With transition-state theory on r²SCAN+rVV10, we obtain for the reaction H* + H* → H2(g) (recombinative desorption) at neighbouring atoms of two dimers in one row (Si-H and Si-H) on H-terminated Si(001)-(2×1) under +1.5% in-plane strain (lateral cell area of 2.44 nm²) (remark: this method missed its lab check on barriers) a log10(k/s⁻¹) at 400 °C of -3.2, a log10(k/s⁻¹) at 600 °C of 0.8, a log10(k/s⁻¹) at 800 °C of 3.2 and a log10(k/s⁻¹) at 1000 °C of 5.0.